First-principles data

monoclinic vanadium hafnium tantalum carbide (V3Hf2Ta3C8) [#6] by PET-OMAD-S (machine-learned potential) -> volume per atom 10.5 A^3/atom
BaSrTi2O6 [R3m] by PBEsol -> lattice parameter a 5.584 Å, unit-cell edge length c 13.71 Å, D_calc 5.605 g/cm3, average nearest-neighbor distance 2.063 Å, distance from barium to the closest atom in its first coordination shell 2.749 Å, maximum first-shell Ba–neighbour separation r_max 2.845 Å